[r²SCAN] trigonal barium disilicide in P3̄m1, no. 164, (101̄1) surface, 11.6 Å thin film: mean nearest-neighbour (NN) spacing = 2.706 Å, z_max − z_min of the slab's atomic positions = 9.656 Å, closest atom–atom distance = 2.380 Å
[r²SCAN] intermetallic ScZrInGa in P4mm, no. 99, (110) surface, 6.5 Å thin film: mean nearest-neighbour (NN) spacing = 2.966 Å, z_max − z_min of the slab's atomic positions = 4.566 Å, closest atom–atom distance = 2.889 Å
[GGA-PBEsol] Ir6NiGa5, (001) film, about 13 Å thick ({110} on the underlying cubic axes), with Al for the outermost Ga: mean nearest-neighbour (NN) spacing = 2.539 Å, z_max − z_min of the atomic positions = 10.93 Å, nearest-neighbour distance from a substitution site to the rest of the slab = 2.609 Å
[r²SCAN] scandium chromium oxide ScCrO₄ in I4₁/amd, no. 141, (110) surface, 9.5 Å thin film: mean nearest-neighbour (NN) spacing = 1.748 Å, z_max − z_min of the slab's atomic positions = 9.215 Å, closest atom–atom distance = 1.646 Å
[GGA-PBEsol] palladium ruthenium fluoride PdRuF₆ in R3̄, no. 148, (101̄0) surface, 5.8 Å thin film: mean nearest-neighbour (NN) spacing = 1.896 Å, z_max − z_min of the slab's atomic positions = 7.077 Å, closest atom–atom distance = 1.835 Å
[r²SCAN] chromium zirconium tantalum carbide CrZrTaC₃ in Imm2, no. 44, (010) surface, 8.9 Å thin film: mean nearest-neighbour (NN) spacing = 2.161 Å, z_max − z_min of the slab's atomic positions = 6.832 Å, closest atom–atom distance = 2.066 Å
[GGA-PBEsol] LaCO in C2/m, (010) surface, 4.0 Å film: mean nearest-neighbour (NN) spacing = 1.899 Å, z_max − z_min of the slab's atomic positions = 1.993 Å, closest atom–atom distance = 1.263 Å
[r²SCAN] Nb3Au in P4/mmm, (110) surface, 4.8 Å film: mean nearest-neighbour (NN) spacing = 2.657 Å, z_max − z_min of the slab's atomic positions = 2.452 Å, closest atom–atom distance = 2.598 Å